{"formula": "MgO", "case": "Pd_Mg defect, charge -1, spin 1/2, about D4h symmetry, nucleus: Pd with 6 O at 2.24 to 2.38 Å, part of the defect and with the most spin", "xc": "r2SCAN on HSE06 geometries", "remark": "transition-metal guests' couplings missed their lab check; the orbital term is left out, and may be large", "isotropic ¹⁰⁵Pd hyperfine coupling a [MHz]": 138, "axial ¹⁰⁵Pd hyperfine coupling b (A∥ = a + 2b) [MHz]": 42.5}